DFT results

OH-terminated amorphous SiO₂ (4.1 OH nm⁻²), reaction [C2H3O2]* + Ta(NMe2)5 → NMe2* + [C2H3O2]Ta(NMe2)4 (Ta(NMe2)5 = pentakis(dimethylamido)tantalum) at a full inhibitor layer of acetic acid (bound by AcOH + OH* → C2H3O2* + H2O; 3.4 per nm²), less one molecule per cell,, lateral cell area 1.45 nm², under 10 Pa of gas / transition-state theory on HSE06-D3(BJ)//r²SCAN+rVV10 (remark: not checked against measurements; an unconfirmed saddle; one patch of a glass that a learned potential made; the separated products may be too high; the slab has a lower form; with estimated vibrations) / log10(r_net / s⁻¹) per site at 150 °C, competing reactions neglected -12.8 / log10(r_net / s⁻¹) per site at 250 °C, competing reactions neglected -10.9 / log10(r_net / s⁻¹) per site at 350 °C, competing reactions neglected -9.7